[DFT (r2SCAN)] Y3Ir intermetallic (Pnma): unscreened plasma frequency = 1.72 eV, rms band velocity at the Fermi level = 1.75 ×10⁵ m/s, ρ·λ = 32.6 ×10⁻¹⁶ Ω m², minimum unscreened plasma frequency = 1.63 eV, maximum plasma energy ħω_p = 1.88 eV, resistivity × MFP along the best axis = 29.7 ×10⁻¹⁶ Ω m²
[r2SCAN+rVV10] Sr4BiSbN (Cmcm): saturation magnetization = 0.011 T, spin polarization P at the Fermi energy = -18 %
[DFT (r2SCAN)] BaPd2In intermetallic (R-3m): formation energy per atom = -0.69 eV per atom
[r2SCAN shifted to the HSE06 gap] Sr2B2O5 (P-1): 589 nm refractive index along an indicatrix axis inclined at 31° to a = 1.59, refractive index n at 35° from [010] (λ = 589 nm) = 1.66, n (λ = 589 nm, E at 40° to c) = 1.66
[DFT (r2SCAN)] Fr2NaCdF6 (francium sodium cadmium fluoride) (Fm-3m): small-sphere absorption in water over the 400–700 nm range = 11 μm²/μm³, small-sphere absorption in water over the 700–1350 nm range = 3.2 μm²/μm³
[DFT (r2SCAN)] Zr5NbRu6 intermetallic (Immm): DOS at E_F = 0.41 per eV per atom
[DFT (r2SCAN)] PrAuSn intermetallic (P63/mmc): average atomic basin volume of praseodymium from Bader analysis = 22.0 Å³, average atomic basin volume of gold from Bader analysis = 28.1 Å³, average atomic basin volume of tin from Bader analysis = 27.9 Å³
[r2SCAN+rVV10] Ca2Ni intermetallic (Pnma): elastic constant C11 = 39.0 GPa, elastic constant C12 = 17.8 GPa, elastic constant C13 = 14.6 GPa, elastic constant C22 = 56.8 GPa, elastic constant C23 = 13.3 GPa, elastic constant C33 = 48.4 GPa
[r2SCAN+rVV10] NaIBr3 (P-1): I 5p orbital occupancy per atom = 4.7, DOS-weighted average of E − E_VBM over occupied I 5p states = -2.12 eV, Br 4p orbital occupancy per atom = 5.3, DOS-weighted average of E − E_VBM over occupied Br 4p states = -2.05 eV
[DFT (r2SCAN)] YbNiGa2 intermetallic (Cmcm): interband ε_2 at 0.5 eV = 87, interband ε_2 at 0.75 eV = 46, interband ε_2 at 1 eV = 30, interband ε_2 at 1.25 eV = 26, interband ε_2 at 1.5 eV = 21, interband ε_2 at 2 eV = 15
[r2SCAN+U shifted to the HSE06 gap] AgFeCr2O8 (P-3m1): n_∞ = 2.30, ion-clamped dielectric constant = 5.31, refractive index at 589 nm = 2.53, static electronic birefringence = 0.050, birefringence at 589 nm = 0.128, optical absorption edge at 1 μm⁻¹ (direct transitions only) = 2.36 eV
[DFT (r2SCAN)] Er6Ni2Sn intermetallic (Immm): modulus of rigidity = 28.7 GPa, tensile modulus = 74.9 GPa, Poisson's coefficient ν = 0.31, mass density = 9.38 g/cm^3, hydrostatic bulk modulus = 64.2 GPa, universal anisotropy index (5G_V/G_R + K_V/K_R − 6) = 0.08